First-principles data

Compound & Space group & Case & experimental value & Functional & Remark & Result \\
\hline
tetragonal potassium sodium chromium oxide KNa$_{2}$CrO$_{4}$ & I-42m & (100) slab, 5.7 Å thick & - & PET-OMat-S (machine-learned potential) & - & γ$_{surf}$ 0.38 J m⁻² \\
tetragonal sodium mercury selenide Na$_{2}$HgSe$_{2}$ & I4/mmm & - & - & PBEsol & - & calculated largest energy gap near the Fermi level 1.002 eV; calculated energy gap between occupied and unoccupied states 1.002 eV \\
cubic Ca-Y-Au compound Ca$_{3}$YAu$_{4}$ & Im-3m & neutral oxygen interstitial, 32-atom supercell, elemental reference states & - & PBEsol & - & formation energy E$_{f}$ -3.28 eV \\
monoclinic tin lead selenide SnPb$_{2}$Se$_{4}$ & Cm & - & - & rVV10 & - & mean atomic volume 30.2 Å^3/atom \\
MgYAl & P-62m & (10-10) surface, 19.0 Å film & - & HSE06 & doubtful: it includes the strain energy of another functional's geometry & γ$_{surf}$ 1.45 J m⁻² \\
tetragonal Ta-Ru-Pt compound TaRu$_{2}$Pt & P4/mmm & - & - & r2SCAN+SOC & - & N(E) within ~0.4 eV of E$_{F}$ 0.720 states/eV per atom \\
hexagonal Ba-Pd-Ga compound BaPd$_{3}$Ga$_{2}$ & P6/mmm & - & - & vdW-DF2 & - & N(E) within ~0.4 eV of E$_{F}$ 0.339 states/eV per atom \\
orthorhombic strontium palladium oxide SrPdO$_{3}$ & Cmcm & - & - & DD-r2SCANH & - & calculated band gap E$_{g}$ 1.68 eV \\
tetragonal Pd-Au compound Pd$_{2}$Au & I4/mmm & gold-site zirconium, 1 out of 9 & - & r2SCAN & - & N(E) within ~0.4 eV of E$_{F}$ 0.913 states/eV per atom \\
Ni6AuAg3InSn & P3m1 & - & - & r2SCAN & - & D$_{calc}$ 9.639 g/cm3; mean distance to the closest neighbouring atom 2.548 angstrom; cell parameter a 4.970 angstrom; c lattice constant 8.910 angstrom; mean bond length at the In site for 9-fold coordination 2.702 angstrom; mean bond length at the Sn site for 9-fold coordination 2.808 angstrom \\
trigonal La-Zn-In compound LaZnIn & P31m & zinc-site aluminum (next to 3 In and 6 La), 1 out of 9 & - & PET-OMAD-S (machine-learned potential) & - & substitutional energy 0.06 eV \\
Mn3FeB2C2 & Pm & - & - & MACE-MPA-0 (machine-learned potential) & doubtful: it relaxed to a cell whose proportions differ from the given one's by over 8% & G$_{Hill}$ 128.6 GPa; Hill-averaged Young's modulus 323.5 GPa; maximum phonon frequency at Γ (simulation cell) 601.6 cm^-1; enthalpy of mixing ΔH$_{mix}$ from the Pm end members Mn$_{3}$FeB$_{4}$ and Mn$_{3}$FeC$_{4}$ 39.50 meV atom⁻¹; Poisson's ratio (Hill) 0.258; polycrystalline P-wave velocity 7.255 km/s \\
Ga2PbBr6 & R3 & Ge substituting for Ga (site 1 of 2), 1 in 8 & - & r2SCAN+D3(BJ) & - & cell spin magnetic moment 1 μ_B; largest single-site spin moment (m$_{max}$) 0.256 μ_B \\
orthorhombic Nb-V-Rh-In compound Nb$_{3}$VRh$_{4}$In$_{2}$ & Amm2 & - & - & OFR2 & doubtful: the average over energy may be far from the value at the Fermi level itself, and can even change the other way & N(E) within ~0.4 eV of E$_{F}$ 0.830 states/eV per atom \\
monoclinic cesium sodium lead antimonide Cs$_{6}$Na$_{2}$Pb$_{7}$Sb & Cm & middle impurity pair & - & r2SCAN & doubtful & pair interaction energy E$_{int}$ (negative values indicate attraction) -0.072 eV \\
orthorhombic ferrous disulfide & - & - & formation enthalpy = -169.4 kJ/mol (marcasite, 298 K) & HSE06 & - & E$_{form}$ -0.44 eV/atom \\
tetragonal zirconium titanium chromium nitride Zr$_{2}$Ti$_{2}$CrN$_{5}$ & I4/mmm & neutral nitrogen vacancy (next to 1 Cr, 1 Ti and 4 Zr), 50-atom supercell, elemental reference states & - & SevenNet-0 (machine-learned potential) & - & formation energy E$_{f}$ 2.45 eV \\
hexagonal gadolinium ruthenium boride GdRu$_{3}$B$_{2}$ & P6/mmm & - & - & r2SCAN+SOC & - & N(E) within ~0.4 eV of E$_{F}$ 0.623 states/eV per atom; largest single-site spin moment (m$_{max}$) 6.853 μ_B; maximum magnitude of the site-projected orbital moment 0.016 μ_B \\
Si$_{2}$Te & - & sheet & - & rVV10 & - & ionization potential (IP) 4.08 eV \\
tetragonal Mg-Ag-Cu compound MgAg$_{2}$Cu & I-4m2 & - & - & EAM (force field) & - & elastic stiffness c44 42.95 GPa; Poisson's ratio (Hill) 0.386 \\
tetragonal hafnium nickel aluminum antimonide Hf$_{2}$Ni$_{2}$AlSb & I-42d & (010) slab, 10.5 Å thick & - & r2SCAN & - & ionization potential (IP) 4.08 eV \\
tetragonal Ti-Co-Al compound Ti$_{2}$Co$_{3}$Al$_{3}$ & P4mm & aluminum-site zinc (12-fold site), 1 out of 12 & - & r2SCAN+SOC & - & N(E) within ~0.4 eV of E$_{F}$ 0.583 states/eV per atom \\
tetragonal W-Pd compound WPd$_{4}$ & I4/m & - & - & r2SCAN & - & calculated band gap E$_{g}$ 0.00 eV \\
hexagonal Pd-Ag compound Pd$_{2}$Ag$_{7}$ & P-62m & silver-site lithium (13-fold site), 1 out of 21 & - & SOGGA & - & N(E) within ~0.4 eV of E$_{F}$ 0.322 states/eV per atom \\